First-principles data

With r2SCAN+rVV10, we obtain for AuLi3S2 (P42/mcm) an effective mass of electrons of 0.46 m_e. Calculations on Na3Ge3AsP2 (P3m1) with r²SCAN yield an effective mass of electrons of 0.28 m_e. With r2SCAN+D4, we obtain for Bi2S2BrCl (P3m1) an effective mass of electrons of 0.50 m_e. With r2SCAN+D4, we obtain for ordered Hg0.5Cd0.5O (C2/m) an effective mass of electrons of 0.46 m_e. With r2SCAN+D4, we obtain for BiI2Br (C2/m) an effective mass of electrons of 0.40 m_e. Calculations on AgYTe2 (P3m1) with r²SCAN yield an effective mass of electrons of 0.72 m_e. Calculations on Pb2K2Ge2O7 (P-3) with r²SCAN yield an effective mass of electrons of 0.59 m_e. With r2SCAN+rVV10, we obtain for Mg5SnSb2 (R-3m) an effective mass of electrons of 0.21 m_e.